Calculated properties

## clean Si(001)-2×1, strained by −1.5% in its plane, reaction PH3(g) → PH2* + H* (dissociative adsorption) at the two atoms of one dimer (bare Si and bare Si), 2.29 nm² cell
r2SCAN+rVV10 results
remark: this method missed its lab check on barriers
forward reaction barrier from the adsorbed state: 0.74 eV
apparent barrier referenced to separated reactants: -0.56 eV
barrier for the reverse reaction: 1.80 eV

## amorphous SiO2 with 4.1 Si-CH3 per nm², O atom (in O2; bonded to O, and to C of the surface) of reacted O3 (split into CH3O (with CH3 from the slab, with no bond to the surface) and O2 (on C and Si)), coverage 0.69 per nm²
r2SCAN ΔSCF on r2SCAN+rVV10 geometries results
remark: not checked against measurements; one small patch, and a learned potential made the glass; other products may be lower; less sure, as electrons probably drifted into a level that the hole pulls down
core-level O 1s binding-energy shift (relative to O bonded to 2 O in gaseous O3): -8.62 eV
final-state (screening) part of the O 1s shift (relative to O bonded to 2 O in gaseous O3): -2.08 eV

## gaseous Ga(AsH3), name: (arsine)gallium
ωB97M-V//ωB97X-D3(BJ) results
remark: not checked against measurements
vertical IP: 5.43 eV
adiabatic IE: 5.33 eV
vertical electron affinity EA_v: 0.18 eV
adiabatic electron affinity (AEA): 0.31 eV
anion VDE: 0.35 eV

## pre-reaction complex of the gas-phase protolysis ZrF₄ + N₂H₄ → Zr(NH₂NH)F₃ + HF, multiplicity: singlet
ωB97X-D3(BJ) results
hydrogen–fluorine distance for the bond that the reaction forms: 2.15 angstrom
Mayer bond index of the H-F bond that the reaction creates: 0.02

## Si2N2O (Cmc21), F on O's site next to interstitial H, charge -1, spin 1/2, about Cs symmetry, nucleus: H with 2 Si at 1.76 to 1.77 Å, part of the defect, 1.76 Å from the atom with the most spin
HSE06 results
remark: this charge is never the stable one
isotropic hyperfine constant a of the ¹H nucleus: 262 MHz
axial component b of the ¹H hyperfine tensor (with A∥ = a + 2b): 3.15 MHz
integrated spin magnetization in the atom's Voronoi volume: 0.193 electrons
local s-channel spin population (PAW-sphere projection): 0.067 electrons

## an NbOI2-type monolayer of NbOBr2, at +4% biaxial strain, in a form with no polar shift, on the polar form's lattice
LDA results
remark: not checked against measurements
total energy minus that of the polar form: 160.30 meV per 8-atom cell

## clean (001) surface of C54-type TiSi₂, reaction HfCpCl3 → Hf(C5H5)Cl2* + Cl* (HfCpCl3 = trichloro(cyclopentadienyl)hafnium), 1.57 nm² of surface per supercell
rev-vdW-DF2//r2SCAN+rVV10 results
remark: not checked against measurements; other bonds change too; the slab has a lower form
E(adsorbed products) − E(separated reactants): -3.14 eV

## rutile TiO₂ with 2 Al_Ti and 1 V_O per 16-f.u. cell, lowest-energy config. found, (001) film strained to match RuO₂, s.g. Cm, ideal rutile axes a ≤ b
PBEsol results
remark: not checked against measurements; the rutile cell can't hold a distortion that may lower it; functionals disagree on whether it's polar; undoped rutile TiO2 comes out much too soft; includes local shifts around the defects
site-averaged Ti polar displacement δa: 0.030 angstrom
average Ti polar off-centering along b: 0.030 angstrom
mean Ti polar displacement ⟨uc⟩: 0.004 angstrom